Crystal; Space group; Functional; Result
CuVOF5; P4, no. 75; r2SCAN+U+rVV10; enthalpy of formation -2.36 eV per atom
BaZn(BF4)F3; P21/m, no. 11; HSE06; calculated energy gap 7.52 eV